Ir2RhPt (P4/mmm), neutral Rh-on-Ir antisite, 32-atom cell, from the pure elements by r²SCAN -> formation energy -0.21 eV
In3GaAl3As7 (Imm2), neutral Al vacancy (site 2 of 3), 28-atom cell, from the pure elements by DFT-LDA (remark: doubtful: it includes the strain energy of another functional's geometry) -> formation energy 4.00 eV
AlN2SiTi4 (P-6m2), V_Al[0], 32-atom cell, from the pure elements by r²SCAN -> formation energy 3.36 eV
Cd2O6SbY (R3), V_Y[0], 40-atom cell, from the pure elements by GGA-PBEsol -> formation energy 13.27 eV
Al5TaTi4 (P2/m), V_Al[0] (site 1 of 3), 30-atom cell, from the pure elements by MACE-MPA-0 (machine-learned potential) -> formation energy 2.74 eV
MgZn2Te3 (Cmc21), neutral Zn-on-Mg antisite, 24-atom cell, from the pure elements by SevenNet-l3i5 (machine-learned potential) -> formation energy 0.82 eV
Al6AsGaP6 (R3m), As_P[0] (site 6 of 6), 42-atom cell, from the pure elements by PET-OMat-S (machine-learned potential) -> formation energy 0.32 eV
Mg5Pd (P4/mmm), Mg_Pd[0], 24-atom cell, Pd-rich by vdW-DF-cx (remark: doubtful: it includes the strain energy of another functional's geometry) -> formation energy 2.13 eV
In3AlAs4 (R3m), neutral As interstitial, 48-atom cell, from the pure elements by r²SCAN+D3(BJ)-ATM (remark: doubtful: it includes the strain energy of another functional's geometry) -> formation energy 2.25 eV
O8PbZr3 (I-42m), V_Zr[0] (4-fold site), 24-atom cell, from the pure elements by r²SCAN+rVV10 -> formation energy 17.07 eV
Cd2InNaS4 (I-42m), Na_In[0], 32-atom cell, from the pure elements by GGA-PBEsol -> formation energy 2.82 eV
Hf2MnIr (Fm-3m), neutral Mn vacancy, 32-atom cell, from the pure elements by MS-B86bl (remark: doubtful: it includes the strain energy of another functional's geometry) -> formation energy 0.84 eV
HfS4V (P-3m1), neutral antisite vanadium on the hafnium sublattice, 36-atom cell, from the pure elements by rVV10 -> formation energy 2.29 eV
BInIr3 (Pm-3m), V_In[0], 40-atom cell, from the pure elements by DFT-LDA (remark: doubtful: it includes the strain energy of another functional's geometry) -> formation energy 3.23 eV
Bi2O2Sr2Te3 (C2/m), Te_Bi[0], 27-atom cell, from the pure elements by GGA-PBEsol -> formation energy 1.35 eV
Ge2MnO7Sr2 (P-42_1m), V_O[0] (site 3 of 3), 48-atom cell, from the pure elements by GGA-PBEsol -> formation energy 3.31 eV
MgRh2BiO6 (R3), neutral Rh vacancy (site 1 of 2), 40-atom cell, from the pure elements by SevenNet-0 (machine-learned potential) -> formation energy 1.95 eV
Pb7SSe2Te4 (P1), S_Pb[0] (site 1 of 7), 28-atom cell, from the pure elements by MACE-MPA-0 (machine-learned potential) -> formation energy 1.77 eV
AlCuTi (I4mm), V_Cu[0], 27-atom cell, from the pure elements by SG4 -> formation energy 1.27 eV
O5Sc2Sr2 (C2/m), O_i[0], 36-atom cell, from the pure elements by r²SCAN+D3(BJ)-ATM -> formation energy -0.27 eV
Fe3Ir13 (Amm2), neutral Ir vacancy (site 2 of 7), 32-atom cell, Ir-rich by GGA-PBEsol -> formation energy 2.21 eV
HgS2Zn (Pm), V_S[0] (site 5 of 6), 24-atom cell, from the pure elements by r²SCAN -> formation energy 1.33 eV
CoMoRuTi3 (P4mm), V_Ti[0] (next to 4 Co, 4 Ru and 6 Ti), 24-atom cell, from the pure elements by WC (remark: doubtful: it includes the strain energy of another functional's geometry) -> formation energy 4.07 eV
Ag2SiTe3 (P2_1/c), V_Si[0], 24-atom cell, from the pure elements by GGA-PBEsol -> formation energy 1.36 eV
CHfN3Ti3 (Pm-3m), N_i[0], 32-atom cell, from the pure elements by GGA-PBEsol -> formation energy 2.82 eV
B2Co8NiSi4 (I-42m), V_Co[0], 30-atom cell, from the pure elements by DFT-LDA (remark: doubtful: it includes the strain energy of another functional's geometry) -> formation energy 1.54 eV
MgPd4Pt (Cmmm), B_i[0], 36-atom cell, from the pure elements by PET-OMAD-S (machine-learned potential) -> formation energy -1.10 eV
AsGa3InSb3 (Pmm2), As_Sb[0] (site 3 of 3), 32-atom cell, from the pure elements by SOGGA11 (remark: doubtful: it includes the strain energy of another functional's geometry) -> formation energy -0.42 eV
B2NbZr (Amm2), V_Zr[0], 28-atom cell, from the pure elements by r²SCAN+D3(BJ)-ATM -> formation energy 5.43 eV
B4NbTi2 (Immm), V_B[0] (3-fold site), 35-atom cell, from the pure elements by r²SCAN -> formation energy 2.88 eV
ZrNi4Ag (F-43m), neutral Ag vacancy, 24-atom cell, from the pure elements by r²SCAN -> formation energy 1.67 eV
ZnSnO3 (Pnc2), neutral O vacancy (site 2 of 4), 40-atom cell, from the pure elements by HSE (remark: doubtful: it includes the strain energy of another functional's geometry) -> formation energy 3.52 eV